Calculated properties

| Compound | Space group | Theory | Formation energy per atom [eV/atom] | observed |
|---|---|---|---|---|
| BaAuI | Pnma | r2SCAN+rVV10 | -1.32 | - |
| RbNbO2 | P63/mmc, #194 | r2SCAN+rVV10 | -2.27 | - |
| CaCuZn2Al4 | P4/mmm | DFT (r2SCAN) | -0.29 | - |
| strontium titanium trioxide (SrTiO3) | Imma, #74 | DFT (PBE) | -3.14 | SrTiO3 (Pm-3m): formation enthalpy -1672.4 kJ/mol (298 K) |
| K4Pt3Sb2 | P-3m1, #164 | r2SCAN+rVV10 | -0.48 | - |
| BaCu2O4 | I41/a, #88 | DFT (r2SCAN) | -1.40 | - |
| Cs7PdAsP | Amm2, #38 | DFT (r2SCAN) | -0.29 | - |
| LiMn2Cl6 | Fdd2 | r2SCAN+U | -1.55 | - |
| Pb3Nb4O13 | R3m, #160 | r2SCAN+rVV10 | -2.51 | - |
| LiCuF4 | Cmc21, #36 | DFT (r2SCAN) | -2.13 | - |
| Li7TmPt2 | R-3m | DFT (r2SCAN) | -0.44 | - |
| Ge3B4O12 | R3 | DFT (PBE) | -1.99 | - |
| Li2HfF6 | P-31m | r2SCAN+rVV10 | -3.74 | - |
| Tl3TcO5 | P63mc, #186 | DFT (r2SCAN) | -1.14 | - |
| CrVO5 | Pmn21 | r2SCAN+rVV10 | -2.19 | - |
| Li5BO4 | Pmmn, #59 | DFT (PBE) | -2.08 | - |